Simulation summary

orthorhombic nickel cobalt selenide (Ni2CoSe4) (space group Imma) by r2SCAN meta-GGA => electronic density of states at the Fermi level N(EF) 0.42 per eV per atom
trigonal potassium rhodium ruthenium chloride (KRhRuCl6) (space group P312) by r2SCAN+rVV10 => electron effective mass for density of states calculations 10 m0, 300 K effective density of conduction-band states NC 8.5e+20 per cm³, energy separation between the two lowest conduction bands 0.02 eV, mh* 21 m0, valence-band density-of-states effective mass 17 m0, Nv at room temperature 1.8e+21 per cm³
CaRh6Ge3Si (space group P-6m2) by r2SCAN meta-GGA => incompressibility 190 GPa
monoclinic zinc tantalum oxide (Zn3Ta2O8) (space group C2/c) by r2SCAN meta-GGA => Pugh's ratio B/G 2.91, longitudinal acoustic velocity 5.21 km s⁻¹, shear wave velocity 2.53 km s⁻¹, average speed of sound 2.84 km s⁻¹, Debye temperature (ΘD) 367 K, κ_min 1.1 W m⁻¹ K⁻¹
monoclinic Al2Na2S3Se (space group C2) by r2SCAN meta-GGA => hole effective mass mh* at 16° from the (001) normal 1.5 m0, mh at 16° to [100] 2.3 m0, effective hole mass parallel to b 3.0 m0
trigonal As2Hf3P2Ti (space group P3m1) by r2SCAN meta-GGA => worst-axis resistivity scaling figure of merit ρ0 × λ 50.3 ×10⁻¹⁶ Ω m²
monoclinic CdHK2Sb (space group P2_1/m) by HSE06 hybrid DFT => calculated minimum direct band gap 1.56 eV, bandgap calculated with spin–orbit coupling (SOC) 1.44 eV, calculated direct band gap with SOC 1.46 eV
hexagonal SrPtBi intermetallic (space group P-6m2) by r2SCAN+rVV10 => partial DOS of Sr 4d states at EF per eV and Sr atom 0.24, partial DOS of Pt 5d states at EF per eV and Pt atom 0.31, partial DOS of Bi 6s states at EF per eV and Bi atom 0.027, partial DOS of Bi 6p states at EF per eV and Bi atom 0.63
hexagonal gadolinium gold silicide (GdAuSi) (space group P6_3/mmc) by r2SCAN meta-GGA => minimum gold–silicon bond distance d_min 2.46 Å, minimum gadolinium–gold bond distance d_min 3.19 Å
tetragonal CrFeIr2 intermetallic (space group P4/mmm) by r2SCAN meta-GGA => minimum iron–iridium bond distance d_min 2.60 Å, minimum chromium–iridium bond distance d_min 2.68 Å
monoclinic BaSr5Pt3 intermetallic (space group P2/m) by r2SCAN meta-GGA => partial DOS of Ba 5d states at EF per eV and Ba atom 0.30, partial DOS of Sr 4d states at EF per eV and Sr atom 0.26, partial DOS of Pt 5d states at EF per eV and Pt atom 0.040
orthorhombic Ni2SnBi intermetallic (space group Pmmn) by r2SCAN meta-GGA => partial DOS of Ni 3d states at EF per eV and Ni atom 0.63, partial DOS of Sn 5s states at EF per eV and Sn atom 0.071, partial DOS of Sn 5p states at EF per eV and Sn atom 0.32, partial DOS of Bi 6s states at EF per eV and Bi atom 0.061, partial DOS of Bi 6p states at EF per eV and Bi atom 0.41
La2Au4Ga3Ge (space group P-4m2) by r2SCAN meta-GGA => 450 nm reflectance 49 %, 550 nm reflectance 57 %, 633 nm reflectance 60 %, 650 nm reflectance 59 %
TaFe2 (space group P63/mmc) by r2SCAN meta-GGA => total magnetic moment per atom 1.44 μ_B/atom
C12H9N3O2S (space group P-1) by r2SCAN+SOC => SOC-induced valence-band spin splitting 0.00 meV, spin-splitting parameter α of the valence band 0.00 eV Å, spin-orbit-induced spin splitting in the conduction band 0.00 meV, conduction-band spin-splitting coefficient α 0.00 eV Å
monoclinic BaPdIn intermetallic (space group C2/m) by r2SCAN meta-GGA => 450 nm reflectance 46 %, 550 nm reflectance 55 %, 633 nm reflectance 59 %, 650 nm reflectance 61 %
cubic C12La21Mn8Sb7 (space group Fm-3m) by r2SCAN meta-GGA => absorptive part of the interband relative permittivity at 3 eV 11, absorptive part of the interband relative permittivity at 5 eV 8.5
tetragonal Mn4Pt15Sn intermetallic (space group P4/mmm) by r2SCAN meta-GGA => mean Bader charge on manganese atoms 1.13 e, mean Bader charge on platinum atoms -0.38 e, mean Bader charge on tin atoms 1.24 e
monoclinic barium calcium fluoride (Ba2CaF8) (space group C2/m) by HSE06 hybrid DFT => calculated band gap Eg 0.00 eV
tetragonal Mg3FePt12 intermetallic (space group P4/mmm) by r2SCAN meta-GGA => d ln M/d ln V 0.78, inverse volume compressibility 214 GPa
monoclinic sodium calcium tantalum phosphide (Na5CaTaP4) (space group Cc) by r2SCAN shifted to the HSE06 gap => RI (long-wavelength limit) 2.52, ε∞ 6.37, refractive index at a wavelength of 589 nm 2.96, long-wavelength refractive-index anisotropy 0.075, 589 nm birefringence 0.171, lowest photon energy with direct absorption coefficient α_dir ≥ 1 μm⁻¹ 2.35 eV
tetragonal As2AtCs5 (space group I4/mcm) by r2SCAN+rVV10 => heat of formation -0.80 eV atom⁻¹
tetragonal Ca5Pd2Ag intermetallic (space group I4/mcm) by r2SCAN meta-GGA => mean Bader charge on calcium atoms 1.25 e, mean Bader charge on palladium atoms -1.96 e, mean Bader charge on silver atoms -2.27 e
monoclinic C4H5CoN9 (space group P2_1/c) by r2SCAN+rVV10 => minimum nitrogen–hydrogen bond distance d_min 1.01 Å, minimum carbon–hydrogen bond distance d_min 1.08 Å, NN N–N separation 1.15 Å, minimum carbon–nitrogen bond distance d_min 1.32 Å, minimum cobalt–nitrogen bond distance d_min 2.06 Å